Computed values

Q: What does hybrid DFT (HSE06) give for a 2D sheet of CdCl2-type cobalt dichloride (3-layer stack)?
A: The net magnetic moment μ is 1.00 μB/atom.